Calculated properties

quartz-type germanium dioxide, Cr_Ge, growth conditions giving the lowest defect formation energy by r²SCAN with HSE06 band edges → defect formation energy at mid-gap 1.10 eV
bismuth mercury chloride BiHgCl₃ in No. 2 by r²SCAN+rVV10 → Hg quadrupolar coupling magnitude 249 MHz, highest Hg NQR frequency 128 MHz
BBrN₂Sr₂ in No. 166, for T = 600 K by r²SCAN → phonon thermal conductivity 2.8 W/m-K, kL (no isotope scattering) 2.9 W/m-K, polycrystalline lattice thermal conductivity (100 nm grain size) 2.4 W/m-K, phonon thermal diffusivity Dph 1.6 mm²/s, Cv-weighted anharmonic phonon linewidth as % of frequency 3.1
O₅STe in No. 2, free holes by r²SCAN with spin–orbit coupling (remark: The holes are so heavy that they may hop rather than move in bands, which the calculation assumes) → (PF/τ)_max (900 K) 3.1 ×10¹⁰ W/(m K² s)
monoclinic Ni₃Sn₄(100)/hexagonal gallium nitride (101̄0) by r²SCAN+rVV10 → interface dipole potential step ΔV -0.42 eV
MoN on AlN(10-10) by r²SCAN → specific interface energy γi 1.37 J/m²
anosovite-type tantalum(V) nitride, Nb_Ta, 8f site at (0, 0.13, 0.56), in equilibrium with the host's decomposition products by r²SCAN with HSE06 band edges → defect formation energy of the +2 charge state for EF at the valence band edge 0.99 eV, defect formation energy of the 0 charge state for EF at the valence band edge 0.53 eV, defect formation energy of the -1 charge state for EF at the valence band edge 3.17 eV, defect formation energy of the -2 charge state for EF at the valence band edge 5.89 eV
Cu₂GeHgS₂Se₂ in No. 5 by GW (G0W0 from HSE06) → computed bandgap 0.96 eV
V2CrAs4 in C2/m by r²SCAN with spin–orbit coupling → V orbital moment for magnetization along [0.84 0 1] -0.013 μ_B, Cr orbital moment for magnetization along [0.84 0 1] -0.014 μ_B, Cr orbital moment for magnetization along the b axis -0.013 μ_B
amorphous Sc0.9Hf0.1O1.55 on monolayer MoS2 by r²SCAN (remark: a learned potential made the glass; this method failed its lab check) → insulator mass density ρ 4.372 g/cm³, electronic dielectric constant of the gate insulator 4.214
francium beryllium fluoride Fr₃Be₂F₈ in No. 166 by r²SCAN → magnetic Curie temperature 39 K, magnon bandwidth 550 meV, quadratic spin-wave dispersion coefficient 365 meV Å², exchange stiffness 0.58 pJ/m
intermetallic HoPt₃ in No. 221 by r²SCAN → electric field gradient Vzz at Pt -9.68 ×10²¹ V/m², asymmetry parameter of the electric field gradient at Pt 0.00